Computed values

crystal  symmetry  method  remark  mixing energy relative to WO3 and WS3 in the Pm-3m structure [meV per atom]
W2S5O  I4/mmm  TPSS  doubtful: it includes the strain energy of another functional's geometry  48.12